Computed values

reaction Ru(Me-amd)2(CO)2* → Ru(Me-amd)(CO)2* + Me-amd* on Al-terminated RuAl(100) precovered with 22.3 Ru per nm², 1.61 nm² cell, Me-amd: N,N'-dimethylacetamidinate; optB88-vdW//rev-vdW-DF2 (remark: the same calculation in rev-vdW-DF2 missed its lab check on clean surfaces' barriers; an adsorbed state may be short-lived; the surface itself rearranges; the layer rearranges into a higher form than its reference, and a lower one may exist; the search may have missed a lower arrangement of the layer; no saddle, as the path falls straight to the products; the top lies below the separated reactants or products); forward barrier on the proposed reaction coordinate, measured from the adsorbed reactant -0.05 eV
the reaction MoCl5* → MoCl4* + Cl* on Mo(110) precovered with 10.7 Si per nm², 1.12 nm² cell; RPBE//rev-vdW-DF2 (remark: an adsorbed state may be short-lived; it may split as it lands; no saddle, as the path falls straight to the products); forward barrier on the proposed reaction coordinate, measured from the adsorbed reactant 0.35 eV